First-principles data

[ωB97X-D3(BJ)] gaseous CuH(hfac)⁺, singlet, rearranged, cation of: (hexafluoroacetylacetonato)hydridocopper: zero-point energy = 2.167 eV
[HSE06 (partly with r²SCAN force constants) + T-matrix and Boltzmann transport] gallium phosphide (GaP), B dopant on a P site (B_P), charge state -2, free-carrier scattering neglected (remark: the same calculation in r2SCAN missed its lab check on dopants that give free carriers; the defect's scattering is probably a little low): lattice thermal conductivity at 300 K (1e17 defects/cm³) = 114 W/(m K), lattice thermal conductivity at 300 K (1e18 defects/cm³) = 113 W/(m K), lattice thermal conductivity at 300 K (1e19 defects/cm³) = 110 W/(m K), lattice thermal conductivity at 300 K (1e20 defects/cm³) = 88.3 W/(m K), lattice thermal conductivity at 300 K (1e21 defects/cm³) = 46.2 W/(m K)
[ωB97M-V/C-PCM//B3LYP-D4] the aqueous cleavage of the Si-N bond of Si(NHSiH3)3-NH2 (a cluster model of silicon nitride) by HO2⁻ (keeping its O-O bond), 3 further explicit waters, etchant at 1 mol/L, associative path (remark: this method missed its lab check): Gibbs energy of the third intermediate relative to the separated reactants (adduct, 25 °C) = 26.8 kJ/mol, Gibbs energy of the fourth transition state relative to the separated reactants (Si-N breaks, 25 °C) = 30.2 kJ/mol, Gibbs energy of the product complex relative to the separated reactants (25 °C) = -22.1 kJ/mol
[harmonic transition-state theory on r²SCAN+rVV10//rev-vdW-DF2] Mo(PF3)2* dissociation to Mo(PF3)* and PF3* on the silicon-terminated hexagonal MoSi2(10-11) surface (remark: the same calculation in rev-vdW-DF2 missed its lab check on barriers; only an estimate, as no saddle converged): log10 of the forward rate constant in s⁻¹ (200 °C) = -2.8, log10 of the forward rate constant in s⁻¹ (300 °C) = 0.1, log10 of the forward rate constant in s⁻¹ (400 °C) = 2.1, log10 of the backward rate constant in s⁻¹ (300 °C, per site at unit coverages) = 4.2
[r²SCAN+rVV10] F-covered Mo(110) at a coverage of 14.3 F atoms/nm², starting from the clean surface, removal of one surface atom as MoF4(g), cell area 0.84 nm² (remark: not checked against measurements; an upper bound): removal energy (at the easiest site found, with any ligands taken from the surface) = 6.50 eV
[rev-vdW-DF2//r²SCAN+rVV10] otherwise clean Si(001)-(2×1) with one subsurface Sn atom directly below the reaction site, reaction H* + H* → H2(g) (recombinative desorption) at neighbouring atoms of two dimers in one row (Si-H and Si-H), surface supercell of 2.36 nm² (remark: not checked against measurements): reaction energy (to the separated products) = 1.38 eV, reaction energy (to the adsorbed products, before desorption) = 1.30 eV, desorption energy of the gaseous product = 0.07 eV
[r²SCAN+rVV10] 6-atom aluminum nucleus on the clean GaAs(110) surface, lowest-energy isomer identified, without surface reaction (remark: this method missed its lab check; the flat form isn't level): binding energy per atom against isolated adatoms (positive if bound) = 0.77 eV, energy to detach one atom as an isolated adatom = 1.11 eV, energy per atom relative to the bulk metal = 0.67 eV, binding energy per atom against free atoms (positive if bound) = 3.07 eV, energy to split into adsorbed clusters of 4 and 2 atoms = 1.34 eV, energy to split into adsorbed clusters of 3 and 3 atoms = 1.78 eV
[RPBE//rev-vdW-DF2] scission of surface-bound Rh(CH3)(CO)2 into surface-bound Rh(CO)2 and CH3 on the Al/Rh termination of RhAl(110) (remark: this method puts whole depositions too far uphill): reaction energy (each species adsorbed separately) = -0.30 eV